| Crystal | Space group | System | Theory | Remark | Result |
|---|---|---|---|---|---|
| AlB₂P₂As | #44 | - | N12 | - | longitudinal acoustic velocity (polycrystalline average) 8.312 km s⁻¹; aggregate shear-wave velocity V_S 5.022 km s⁻¹; Debye temperature from elastic wave velocities 677.2 K |
| MoNa₃O₃F₃ | #146 | -4.5% (0001) biaxial strain, out-of-plane dimension fixed | r2SCAN | without LO-TO splitting | ω_max(Γ) 950 cm^-1 |
| CdTi | P-6m2 | on the lattice of MgTi | r2SCAN | doubtful: two programs disagree under PBEsol | intraband plasma energy for polarisation parallel to the c axis 0.779 eV; ρ × λ parallel to the c axis 237.2 10⁻¹⁶ Ω m² |
| TiNbGa2As2 | P4mm | - | LDA | - | ΔE_f -0.53 eV per atom |